Calculated properties

Formula & Symmetry & System & Functional & Result \\
\hline
MgCd2Te3 & Cmc21 & - & DFT (PBEsol) & frequency of the lowest Γ-point optical mode (negative values denote imaginary frequencies) 28.95 cm-1 \\
Sn7Ge3PbSi & P3m1 & at 4.5 GPa & PET-OMat-S (machine-learned potential) & frequency of the lowest Γ-point optical mode (negative values denote imaginary frequencies) 19.37 cm-1 \\
Ni₂CoIn₃ & Cmmm & - & DFT (PBEsol) & frequency of the lowest Γ-point optical mode (negative values denote imaginary frequencies) 79.15 cm-1; electron-phonon coupling constant λ 0.186; electronic mean free path at room temperature 12.38 nm \\
Lu₂Zr₂Ag & I4/mmm & with the lattice vectors of Sc₂Zr₂Ag & r2SCAN meta-GGA & frequency of the lowest Γ-point optical mode (negative values denote imaginary frequencies) 62.85 cm-1 \\